Computed values

With HSE06-D3(BJ)//r²SCAN+rVV10, we obtain for the reaction Ru(EtCp)* + H2 → RuH(EtCp)* + H* (with that H on an atom that held the fragment) on O-Ru(EtCp)*-modified a-Al$_{2}$O$_{3}$ (7.2 OH per square nanometre), the chemisorbed product of O-H* + Ru(EtCp)(NC4H4) → O-Ru(EtCp)* + pyrrole (A = 1.11 nm² per cell) (remark: not checked against measurements; one patch of a glass that a learned potential made; the precursor's own reaction is doubtful; the reference surface relaxed to a lower form; the slab has a lower form) an activation energy E$_{a}$ referenced to the adsorbed state of 1.05 eV, an E$_{TS}$ − E(separated reactants) of 0.77 eV and an energy of the adsorbed products relative to the separated reactants of 0.65 eV. Calculations on the reaction N-H* + Hf(MeCp)2Me(OMe) → N-Hf(MeCp)2Me* + MeOH (Hf(MeCp)2Me(OMe) = methoxo(methyl)bis(methylcyclopentadienyl)hafnium) on a-Si$_{3}$N$_{4}$ (F: 4.3 nm⁻², NH: 4.3 nm⁻²) (A = 1.16 nm² per cell) with r²SCAN+rVV10 (remark: this method missed its lab check on barriers; its edge-sharing tetrahedra may be unusually reactive; one patch of a glass that a learned potential made; the slab has a lower form) yield an activation energy E$_{a}$ referenced to the adsorbed state of 1.22 eV and an E$_{TS}$ − E(separated reactants) of 0.19 eV. With rev-vdW-DF2//r²SCAN+rVV10, we obtain for the reaction MoCl4* + H2 → MoHCl3* + HCl on amorphous WO3 with 4.1 OH per nm² (a model of tungsten's native oxide), carrying the product of O-H* + MoCl5 → O-MoCl4* + HCl (1.46 nm² cell) (remark: not checked against measurements; one patch of a glass that a learned potential made; the precursor's own reaction is doubtful) an activation energy E$_{a}$ referenced to the adsorbed state of 1.01 eV, an E$_{TS}$ − E(separated reactants) of 0.98 eV, an energy of the adsorbed products relative to the separated reactants of 0.82 eV, a net reaction energy with reactants and products at infinite separation of 0.91 eV and a by-product desorption energy of 0.08 eV. Calculations on the reaction Ta(NtBu)(NMe2)3 → Ta(NtBu)(NMe2)2* + NMe2* (Ta(NtBu)(NMe2)3 = (tert-butylimido)tris(dimethylamido)tantalum) at a full inhibitor layer of (dimethylamino)trimethylsilane (bound by SiMe3(NMe2) → SiC5H14N* + ½ H2; 1.9 per nm²) on bare (0001) face of ruthenium (A = 1.57 nm² per cell) with r²SCAN+rVV10 (remark: not checked against measurements; from a constrained structure, not a true saddle; the inhibitors move aside, over an unknown barrier) yield an activation energy E$_{a}$ referenced to the adsorbed state of 2.36 eV. Calculations on the reaction Ru(acac)(CO)2* + H2 → RuH(CO)2* + Hacac on amorphous SiO2 with 4.1 OH per nm², carrying the product of O-H* + Ru(acac)2(CO)2 → O-Ru(acac)(CO)2* + Hacac (A = 1.45 nm² per cell) with optB88-vdW//r²SCAN+rVV10 (remark: not checked against measurements; one patch of a glass that a learned potential made; the precursor's own reaction is doubtful; the slab has a lower form) yield an activation energy E$_{a}$ referenced to the adsorbed state of 0.87 eV, an E$_{TS}$ − E(separated reactants) of 0.21 eV, an energy of the adsorbed products relative to the separated reactants of -0.81 eV, a net reaction energy with reactants and products at infinite separation of 0.94 eV, a reaction energy between isolated reactants and isolated products, surface annealed of 0.79 eV and a by-product desorption energy of 1.74 eV. Calculations on the reaction MoOF4 → MoOF4* (between the inhibitors) at a full inhibitor layer of butanethiol (bound by BuSH → C4H9S* + ½ H2; 6.1 per nm²), less one molecule per cell, on bare (110) face of tungsten (A = 1.48 nm² per cell) with rev-vdW-DF2//r²SCAN+rVV10 (remark: not checked against measurements; the adsorbed precursor is ionized, so this holds only at about one per cell; the reference layer relaxed to a lower form; the top may be a constrained point on the way into the layer) yield an activation energy E$_{a}$ referenced to the adsorbed state of 0.24 eV. With rev-vdW-DF2//r²SCAN+rVV10, we obtain for the reaction O-H* + Hf(OtBu)4 → O-Hf(OtBu)3* + tBuOH (Hf(OtBu)4 = tetrakis(tert-butoxo)hafnium) on OH-functionalized 4H-SiC(0001) with one group on each top-layer Si atom (A = 1.80 nm² per cell) (remark: r2SCAN+rVV10 missed its lab check on barriers; on the hexagonally stacked one of this polytype's two terraces) an activation energy E$_{a}$ referenced to the adsorbed state of 0.70 eV and an E$_{TS}$ − E(separated reactants) of -0.01 eV. With rev-vdW-DF2//r²SCAN+rVV10, we obtain for the reaction F* + MoO2Cl2 → MoO2FCl2* (bound by one of its O in the place of that F) on (111) face of TiN with a complete fluorine adlayer in the bulk-continuation nitrogen sites (A = 0.93 nm² per cell) (remark: r2SCAN+rVV10 missed its lab check on barriers; a higher saddle may lie on the way; includes a rearrangement of the surface; the saddle may be that of another motion) an activation energy E$_{a}$ referenced to the adsorbed state of 0.01 eV.